Computed values

We ran SevenNet-0 (machine-learned potential) on orthorhombic Pb<sub>4</sub>SeS<sub>3</sub> (#65) and found that its average volume per atom is 27.8 A^3/atom.
We ran GGA-PBEsol on tetragonal NiMo<sub>7</sub> (#123) and found that its average volume per atom is 14.8 A^3/atom.